DFT results

With r2SCAN meta-GGA, we obtain for CdS in Cmmm, #65 a density of 5.34 g/cm³, an energy above competing phases of 134 meV/atom and a cohesive energy of 2.69 eV/atom. Experiment gives CdS (P63mc) a cohesive energy of 2.84 eV per atom (heats of formation). Experiment gives CdS (greenockite, hexagonal, P63mc) a density of 4.82 g/cm³.
With PBE0, we obtain for TaSm<sub>3</sub>O<sub>7</sub> in Cmcm, #63 a density of 8.12 g/cm³ and an energy above competing phases of 15 meV/atom.
Calculations on Ti<sub>3</sub>Ge<sub>2</sub>C<sub>2</sub> in R-3m, #166 with r2SCAN meta-GGA yield a density of 5.66 g/cm³, a cohesive energy of 5.99 eV/atom and a states at Fermi level of 0.29 per eV per atom.
Calculations on Zr3MoSi4O16 in P-4m2 (no spin) with r2SCAN meta-GGA yield a density of 4.71 g/cm³ and a cohesive energy of 6.69 eV/atom.
Calculations on AlTlS<sub>2</sub> in C2/c, #15 with r2SCAN+rVV10 yield a density of 5.00 g/cm³, an energy above competing phases of -54 meV/atom and a cohesive energy of 4.11 eV/atom.
Calculations on PdMo in P-3m1, #164 with r2SCAN meta-GGA yield a density of 11.05 g/cm³, an energy above competing phases of 134 meV/atom, a cohesive energy of 4.79 eV/atom and a states at Fermi level of 0.90 per eV per atom.
Calculations on Rh<sub>2</sub>BaP<sub>4</sub> in Fddd, #70 with r2SCAN meta-GGA yield a density of 5.90 g/cm³, a cohesive energy of 4.62 eV/atom and a states at Fermi level of 0.475 per eV per atom.
With r2SCAN+D4, we obtain for V<sub>2</sub>O<sub>5</sub> in P4/n, #85 a density of 3.51 g/cm³ and an energy above competing phases of -67 meV/atom. In the lab, V2O5 (Pmmn) shows a density of 3.357 g/cm³.
Calculations on Sn<sub>2</sub>Hf<sub>3</sub>B<sub>3</sub> in P-6m2, #187 with r2SCAN meta-GGA yield a density of 10.92 g/cm³, an energy above competing phases of 31 meV/atom, a cohesive energy of 6.25 eV/atom and a states at Fermi level of 0.16 per eV per atom.
With r2SCAN meta-GGA, we obtain for Tc<sub>2</sub>MoTi<sub>2</sub> in R-3m, #166 a density of 8.57 g/cm³, an energy above competing phases of 118 meV/atom, a cohesive energy of 5.85 eV/atom and a states at Fermi level of 0.53 per eV per atom.
With r2SCAN+rVV10, we obtain for AlSi<sub>12</sub>C<sub>12</sub>NH in P-3m1, #164 a density of 3.12 g/cm³ and an energy above competing phases of 29 meV/atom.
With r2SCAN meta-GGA, we obtain for Ta<sub>2</sub>MgSrBa<sub>2</sub>O<sub>9</sub> in P6<sub>3</sub>/mmc, #194 a density of 7.06 g/cm³, an energy above competing phases of 52 meV/atom and a cohesive energy of 6.53 eV/atom.
Calculations on TaCeLa<sub>5</sub>N<sub>8</sub> in Immm, #71 with r2SCAN meta-GGA yield a density of 7.06 g/cm³ and a cohesive energy of 6.11 eV/atom.
Calculations on BiPt<sub>5</sub>Y<sub>10</sub> in P4/nbm, #125 with BEEF-vdW yield a density of 8.38 g/cm³, an energy above competing phases of 24 meV/atom and a states at Fermi level of 1.03 per eV per atom.
Calculations on MgGeSeCl<sub>2</sub> in P3m1, #156 with r2SCAN meta-GGA yield a density of 3.14 g/cm³, an energy above competing phases of 32 meV/atom and a cohesive energy of 3.50 eV/atom.
With r2SCAN meta-GGA, we obtain for Zr26Pd21Cu5Sn26 in R3 a density of 8.06 g/cm³, an energy above competing phases of 25 meV/atom, a cohesive energy of 5.09 eV/atom and a states at Fermi level of 0.23 per eV per atom.
With r2SCAN+rVV10, we obtain for Ra<sub>2</sub>N in R-3m, #166 a density of 6.78 g/cm³, an energy above competing phases of -53 meV/atom, a cohesive energy of 3.14 eV/atom and a states at Fermi level of 0.55 per eV per atom.
With DFT (PBEsol), we obtain for alpha-LiAlO2 in R-3m a density of 3.40 g/cm³ and an energy above competing phases of -94 meV/atom. Experiment gives LiAlO2 (R-3m) a density of 3.4 g/cm³ (α, theoretical density).
Calculations on SnSc<sub>4</sub>CsO<sub>2</sub>Te<sub>2</sub> in P4/mmm, #123 with r2SCAN meta-GGA yield a density of 4.89 g/cm³, an energy above competing phases of 95 meV/atom, a cohesive energy of 5.00 eV/atom and a states at Fermi level of 0.29 per eV per atom.
With r2SCAN meta-GGA, we obtain for NiAs-type MoN in P6<sub>3</sub>/mmc, #194 a density of 9.17 g/cm³, a cohesive energy of 5.69 eV/atom and a states at Fermi level of 0.446 per eV per atom. As measured, MoN (hexagonal) has a density of 9.18 g/cm³ (theoretical (full) density).
Calculations on Zr<sub>26</sub>K<sub>11</sub>N<sub>39</sub> in P-1, #2 with r2SCAN meta-GGA yield a density of 4.97 g/cm³, an energy above competing phases of 36 meV/atom, a cohesive energy of 6.06 eV/atom and a states at Fermi level of 0.28 per eV per atom.
Calculations on Rb2Cd2O3 in C2/m with r2SCAN meta-GGA yield a density of 5.17 g/cm³ and a cohesive energy of 2.98 eV/atom.
Calculations on SiS<sub>2</sub> in P4<sub>2</sub>/nmc, #137 with r2SCAN+rVV10 yield a density of 2.45 g/cm³, an energy above competing phases of 56 meV/atom and a cohesive energy of 4.35 eV/atom. Experimentally, SiS2 (Ibam) has a cohesive energy of 4.21 eV per atom (heats of formation). Experimentally, SiS2 (orthorhombic, Ibam) has a density of 2.02 g/cm³.
With r2SCAN+rVV10, we obtain for W<sub>2</sub>Te<sub>2</sub>SeS in P2<sub>1</sub>/c, #14 a density of 8.98 g/cm³, an energy above competing phases of 32 meV/atom and a cohesive energy of 5.00 eV/atom.